α-cristobalite SiO<sub>2</sub>(101) at a hydroxyl coverage of 4.9 nm⁻² (one OH per silanol Si), reaction Sn-O-H* + TiCl4 → Sn-O-TiCl3* + HCl (next cycle's ligand exchange; following O-H* + SnCl4 → O-SnCl3* + HCl and then O-SnCl3* + H2O → O-SnCl2(OH)* + HCl and then O-SnCl2(OH)* + H2O → O-SnCl(OH)2* + HCl and then O-SnCl(OH)2* + H2O → O-Sn(OH)3* + HCl; the grafted Sn is bonded to one O and one OH of the surface), in-plane supercell area of 1.63 nm²
functional: HSE06-D3(BJ)//r2SCAN+rVV10
remark: the starting surface has a lower form
calculated thin-slab band gap including surface states before the reaction: 6.18 eV
slab HOMO energy vs. vacuum before reaction: -8.82 eV
lowest unoccupied orbital energy of the unreacted slab on the vacuum scale: -2.64 eV
calculated band gap E<sub>g</sub> of the thin slab with surface states at the transition-state geometry: 3.77 eV
calculated thin-slab band gap including surface states after the reaction and removal of any gaseous product: 5.38 eV
E<sub>HOMO</sub> − E<sub>vac</sub> of the slab after the reaction step with any gaseous product removed: -8.88 eV